First-principles data

compound; space group; theory; result
InScYN3; I4mm; HSE03; theoretical smallest direct gap 1.539 eV
CuSnO2; P4mm; LDA+SOC; theoretical band gap 0.0 eV